Calculated properties

With PBEsol ΔSCF on HSE06 geometries, we obtain for a Ga atom (bonded to 3 N at 1.95 to 2.00 Å; 1.9 Å from the defect's centre; 6.3 Å into the GaN from the interface at the Ga face (0001) of GaN) at an N vacancy (charge 0; spin moment 1 μB; 6.2 Å into the GaN from the interface at the N face (000-1) of GaN) in a stack of epitaxial Al0.25Ga0.75N on GaN(0001) with no misfit strain relaxation (remark: atoms' shifts narrowly missed their lab check; one small model of the interface; the alloy is an ordered stand-in) an initial-state part of the defect-induced Ga 2p BE shift (same atom, with vs. without the defect) of 0.38 eV and a ΔEB^final(Ga 2p), screening term only, vs. the same atom without the defect of -0.60 eV.